Q: What does r²SCAN give for ScMoReOs [F-43m, cubic]?
A: The V/N is 15.6 Å3/atom.

Q: What does r²SCAN+rVV10 give for Cs2Te3 [Cmc2_1, orthorhombic]?
A: The formation energy is -0.92 eV per atom.

Task: estimate the HSE06 result for Se2Br [Cm, monoclinic].
Answer: calculated lowest direct bandgap 2.53 eV

Task: estimate the HSE06 result for TlAu3Se2 [P-3m1].
Answer: calculated lowest direct bandgap 1.51 eV

Q: What does r²SCAN give for CuFeF7 [P-1, triclinic]?
A: The magnetization M is 0.00 μB/atom.

Task: estimate the r²SCAN+U+rVV10 result for NaMnF3 [Pnma].
Answer: calculated lowest direct bandgap 3.91 eV

Task: estimate the r²SCAN result for Ba2La2Ag3O8 [I4/mmm, tetragonal] (remark: the crystal is unstable).
Answer: O2 release energy 1.23 eV per molecule

Task: estimate the r²SCAN+rVV10 result for HgNO3 [P-1].
Answer: formation energy -0.33 eV per atom

Q: What does r²SCAN+U give for Ba4MnO5 [Pmmn, orthorhombic]?
A: The V/N is 19.3 Å3/atom.

Q: What does r²SCAN+U give for CsCo2F7 [Pmc21]?
A: The V/N is 14.9 Å3/atom.

Task: estimate the r²SCAN+rVV10 result for ScAgGe [F-43m].
Answer: bulk modulus B_0 97 GPa

Task: estimate the HSE06 result for CuSi2N3 [Cmc2_1, orthorhombic].
Answer: calculated band gap E_g 3.46 eV

Task: estimate the GGA-PBE result for LiAsF6 [R-3].
Answer: V/N 13.1 Å3/atom

Q: What does GGA-PBE give for CsB6S3 [R-3]?
A: The magnetization M is 0.00 μB/atom.

Task: estimate the r²SCAN+rVV10 result for nitratine (NaNO3).
Answer: density 2.38 g/cm³, signed distance to the hull of all other phases (positive above) -254 meV atom⁻¹ and cohesive energy 3.94 eV per atom
In experiments on it, the density is 2.257 g/cm³ (G0_1 type) and the cohesive energy is 1795.4 kJ/mol (enthalpy of atomisation at 298.15 K).

Q: What does r²SCAN give for Ca2HgSn [Fm-3m, cubic]?
A: The density is 5.93 g/cm³, the signed distance to the hull of all other phases (positive above) is -45 meV atom⁻¹ and the cohesive energy is 2.71 eV per atom.

Q: What does r²SCAN+U give for BaCo2O4 [Ama2, orthorhombic]?
A: The largest local moment is 2.71 Bohr magnetons, the μ_0M is 0.00 T and the energy of the lowest non-ferromagnetic order relative to the ferromagnetic state is -278.8 meV per magnetic atom.

Task: estimate the r²SCAN+rVV10 result for BHS2 [P2_1/c, monoclinic] (without spin polarization).
Answer: V/N 17.8 Å3/atom

Q: What does r²SCAN+U give for cubic MnZrF6 [Fm-3m, cubic]?
A: The density is 3.08 g/cm³.
When it is measured, the density is 3.177 g/cm³ (cubic, ordered ReO3 type, X-ray density).

Task: estimate the r²SCAN result for Tl2SnS3 [Cmcm, orthorhombic].
Answer: formation energy -0.50 eV per atom

Q: What does r²SCAN give for Al(SeO3)Br·6H2O [R3]?
A: The magnetization M is 0.00 μB/atom.

Q: What does r²SCAN+U give for GaCr(HF2)F5 [Pc]?
A: The largest local moment is 2.40 Bohr magnetons, the μ_0M is 0.00 T and the energy of the lowest non-ferromagnetic order relative to the ferromagnetic state is -10 meV per magnetic atom.

Q: What does r²SCAN give for WPdP8 [P-31c]?
A: The V/N is 15.4 Å3/atom.

Task: estimate the r²SCAN+rVV10 result for HfSiTe [P4/nmm, tetragonal].
Answer: calculated band gap E_g 0.00 eV